Computed values

We ran r2SCAN + Landauer transport on the Σ77 (8-23)[11-2] symmetric tilt grain boundary in CsCl-type RhAl (remark: this method missed its lab check on pure metals' clean boundaries) and found that its area-normalized resistance is 2.84 fΩ m², its mean electron reflection probability is 55.6 % and its area-normalized Landauer conductance is 0.1960 ×10¹⁵ S/m².
We ran PBEsol + Landauer transport on the symmetric tilt boundary of a Σ5 (310)[001] fcc Ir bicrystal (remark: the same calculation in r2SCAN missed its lab check) and found that its area-normalized resistance is 0.787 fΩ m², its mean electron reflection probability is 61.8 % and its area-normalized Landauer conductance is 0.7853 ×10¹⁵ S/m².